Calculated properties

Calculations on gaseous Ga(O)H (name: hydridooxogallium) with binary-encounter-Bethe (BEB) theory on G0W0 levels//ωB97X-D3(BJ) (remark: not checked against measurements) yield a σ_ion (total, electron impact, 100 eV) of 5.51 Å², a σ_ion (total, electron impact, 200 eV) of 4.71 Å², a σ_ion (total, electron impact, 500 eV) of 3.07 Å² and a σ_ion (total, electron impact, 1000 eV) of 1.98 Å². With binary-encounter-Bethe (BEB) theory on G0W0 levels//ωB97X-D3(BJ), we obtain for gaseous CoCl3 (name: cobalt trichloride) (remark: not checked against measurements) a σ_ion (total, electron impact, 100 eV) of 12.5 Å², a σ_ion (total, electron impact, 200 eV) of 10.2 Å², a σ_ion (total, electron impact, 500 eV) of 6.22 Å² and a σ_ion (total, electron impact, 1000 eV) of 3.85 Å². Calculations on gaseous FeH2 (name: iron dihydride) with binary-encounter-Bethe (BEB) theory on G0W0 levels//ωB97X-D3(BJ) (remark: not checked against measurements) yield a σ_ion (total, electron impact, 100 eV) of 4.76 Å², a σ_ion (total, electron impact, 200 eV) of 3.98 Å², a σ_ion (total, electron impact, 500 eV) of 2.55 Å² and a σ_ion (total, electron impact, 1000 eV) of 1.62 Å². With binary-encounter-Bethe (BEB) theory on Hartree-Fock orbitals with an ωB97M-V threshold, we obtain for gaseous MoF5(hmds) (name: (bis(trimethylsilyl)amido)pentafluoromolybdenum) (remark: not checked against measurements) a σ_ion (total, electron impact, 100 eV) of 30.0 Å², a σ_ion (total, electron impact, 200 eV) of 25.3 Å², a σ_ion (total, electron impact, 500 eV) of 15.5 Å² and a σ_ion (total, electron impact, 1000 eV) of 9.61 Å². With binary-encounter-Bethe (BEB) theory on G0W0 levels//ωB97X-D3(BJ), we obtain for gaseous ReO2F2 (name: difluorodioxorhenium) (remark: not checked against measurements) a σ_ion (total, electron impact, 100 eV) of 9.44 Å², a σ_ion (total, electron impact, 200 eV) of 8.46 Å², a σ_ion (total, electron impact, 500 eV) of 5.49 Å² and a σ_ion (total, electron impact, 1000 eV) of 3.47 Å². With binary-encounter-Bethe (BEB) theory on G0W0 levels//ωB97X-D3(BJ), we obtain for gaseous SiF4(thf) (name: tetrafluoro(tetrahydrofuran)silicon) (remark: not checked against measurements) a σ_ion (total, electron impact, 100 eV) of 18.4 Å², a σ_ion (total, electron impact, 200 eV) of 15.8 Å², a σ_ion (total, electron impact, 500 eV) of 9.94 Å² and a σ_ion (total, electron impact, 1000 eV) of 6.20 Å². Calculations on gaseous GaH3(PH3) (name: trihydrido(phosphine)gallium) with binary-encounter-Bethe (BEB) theory on G0W0 levels//ωB97X-D3(BJ) (remark: not checked against measurements) yield a σ_ion (total, electron impact, 100 eV) of 8.99 Å², a σ_ion (total, electron impact, 200 eV) of 7.01 Å², a σ_ion (total, electron impact, 500 eV) of 4.21 Å² and a σ_ion (total, electron impact, 1000 eV) of 2.62 Å². With binary-encounter-Bethe (BEB) theory on G0W0 levels//ωB97X-D3(BJ), we obtain for gaseous SiH3(CH2SiMe3) (name: (trimethylsilylmethyl)silane) (remark: not checked against measurements) a σ_ion (total, electron impact, 100 eV) of 19.6 Å², a σ_ion (total, electron impact, 200 eV) of 14.9 Å², a σ_ion (total, electron impact, 500 eV) of 8.49 Å² and a σ_ion (total, electron impact, 1000 eV) of 5.07 Å². With binary-encounter-Bethe (BEB) theory on G0W0 levels//ωB97X-D3(BJ), we obtain for gaseous Htfac (name: trifluoroacetylacetone (enol)) (remark: not checked against measurements) a σ_ion (total, electron impact, 100 eV) of 16.6 Å², a σ_ion (total, electron impact, 200 eV) of 14.4 Å², a σ_ion (total, electron impact, 500 eV) of 9.09 Å² and a σ_ion (total, electron impact, 1000 eV) of 5.68 Å². Calculations on gaseous RuF2(CO)2 (name: dicarbonyldifluororuthenium) with binary-encounter-Bethe (BEB) theory on G0W0 levels//ωB97X-D3(BJ) (remark: not checked against measurements; a ground state's spin is unsure) yield a σ_ion (total, electron impact, 100 eV) of 13.4 Å², a σ_ion (total, electron impact, 200 eV) of 11.8 Å², a σ_ion (total, electron impact, 500 eV) of 7.52 Å² and a σ_ion (total, electron impact, 1000 eV) of 4.72 Å². Calculations on gaseous NbF5(py) (name: pentafluoro(pyridine)niobium) with binary-encounter-Bethe (BEB) theory on G0W0 levels//ωB97X-D3(BJ) (remark: not checked against measurements) yield a σ_ion (total, electron impact, 100 eV) of 21.9 Å², a σ_ion (total, electron impact, 200 eV) of 19.0 Å², a σ_ion (total, electron impact, 500 eV) of 12.0 Å² and a σ_ion (total, electron impact, 1000 eV) of 7.49 Å². With binary-encounter-Bethe (BEB) theory on G0W0 levels//ωB97X-D3(BJ), we obtain for gaseous HfCl3(O2CH) (name: trichloro(formato)hafnium) (remark: not checked against measurements) a σ_ion (total, electron impact, 100 eV) of 18.0 Å², a σ_ion (total, electron impact, 200 eV) of 14.5 Å², a σ_ion (total, electron impact, 500 eV) of 8.58 Å² and a σ_ion (total, electron impact, 1000 eV) of 5.22 Å². Calculations on gaseous NiCl(NH2) (name: amidochloronickel) with binary-encounter-Bethe (BEB) theory on G0W0 levels//ωB97X-D3(BJ) (remark: not checked against measurements) yield a σ_ion (total, electron impact, 100 eV) of 9.37 Å², a σ_ion (total, electron impact, 200 eV) of 8.07 Å², a σ_ion (total, electron impact, 500 eV) of 5.19 Å² and a σ_ion (total, electron impact, 1000 eV) of 3.29 Å². With binary-encounter-Bethe (BEB) theory on G0W0 levels//ωB97X-D3(BJ), we obtain for gaseous BrCl (name: bromine monochloride) (remark: not checked against measurements) a σ_ion (total, electron impact, 100 eV) of 7.13 Å², a σ_ion (total, electron impact, 200 eV) of 5.40 Å², a σ_ion (total, electron impact, 500 eV) of 3.04 Å² and a σ_ion (total, electron impact, 1000 eV) of 1.81 Å². With binary-encounter-Bethe (BEB) theory on G0W0 levels//ωB97X-D3(BJ), we obtain for gaseous CMe4 (name: neopentane) (remark: not checked against measurements) a σ_ion (total, electron impact, 100 eV) of 14.5 Å², a σ_ion (total, electron impact, 200 eV) of 11.4 Å², a σ_ion (total, electron impact, 500 eV) of 6.60 Å² and a σ_ion (total, electron impact, 1000 eV) of 3.98 Å².